Simulation summary

According to r²SCAN, TaZrSi2As2 (P4mm) has an unscreened Drude plasma energy of 3.77 eV, a minimum Drude plasma frequency over polarization directions of 2.08 eV, a lowest plasmon frequency of 19.60 eV, an absorptance averaged over the solar spectrum in the opaque limit of 51 %, a luminous transmittance T_lum for a 10 nm thin film of 24 % and a hyperbolic window width of 0.00 eV.

At the r²SCAN level, Al3In2Au8 (Cmmm) shows an unscreened Drude plasma energy of 6.39 eV, a minimum Drude plasma frequency over polarization directions of 6.04 eV, a −ε_1/ε_2 at 633 nm of 1.4, an absorptance averaged over the solar spectrum in the opaque limit of 18 %, a luminous transmittance T_lum for a 10 nm thin film of 22 % and a hyperbolic window width of 0.00 eV.